DFT results

triclinic Zn₄As₅P₃ (P1, #1) was studied in LDA (remark: doubtful: it includes the strain energy of another functional's geometry), where its energy relative to the composition-weighted average of ZnP₂ and ZnAs₂ in their Pna21 forms equals 17.19 meV/atom.